β-Si3N4(0001) with 6.0 F and 6.0 NH per nm², band of the Si-F stretch of F bonded to Si (mixed with the motion of the slab's own bonds; 9 modes per cell), 1.5 nm² cell / PBEsol (remark: not checked against measurements; rough, from few k-points) / infrared intensity per cell, sum of the two in-plane polarizations: 540 km/mol